First-principles data

PBEsol+D3 predicts that Sb substituting for Te in a sheet of Ag2TeI6 (1 in 4) has a substitution energy of -0.59 eV.
DFT-PBEsol predicts that Na substituting for Ca in SrCaPd4Sn2 (P-6m2) (1 in 4) has a substitution energy of 1.60 eV.
r2SCAN+D3(BJ)-ATM+SOC gives a substitutional Si impurity at the P site (Si_{P}) (site 2 of 2) in trigonal Al3 P1 Sb2 (P3m1, #156) (1-in-8 replacement) a substitution energy of 1.80 eV.
PET-OMat-S (machine-learned potential) gives a substitutional Pb impurity at the Sn site (Pb_{Sn}) (site 3 of 3) in monoclinic As6 Bi2 Sn3 (Cm, #8) (1-in-9 replacement) a substitution energy of -0.01 eV.